First-principles data

rock salt tantalum carbide [Fm3̄m, #225] | SevenNet-0 (machine-learned potential) | G_H 128.3 GPa | isotropic Young's modulus in the Voigt–Reuss–Hill (VRH) scheme 339.3 GPa | C11 619.2 GPa | C12 168.6 GPa | C44 86.35 GPa [measured: shear modulus 221 GPa, Young's modulus 560 GPa, C11 595 GPa (B1, single crystal, ultrasonics), C12 150 GPa (B1, single crystal, neutron data), C44 190 GPa (B1, single crystal, neutron data)]